DFT results

diamond cubic Si [Fd-3m], Te on Si's site next to a vacancy of Si, charge +1, spin 1/2, about Cs symmetry, nucleus: Si with 4 Si at 2.34 to 2.38 Å, 5.94 Å from the atom with the most spin, mean of 2 alike; HSE (remark: the isotropic part lacks core polarization); smallest-magnitude principal value of the ²⁹Si hyperfine tensor -11.8 MHz; ²⁹Si principal hyperfine coupling constant (intermediate in magnitude) -12.0 MHz; ²⁹Si HF tensor principal value Aii (largest in magnitude) -21.1 MHz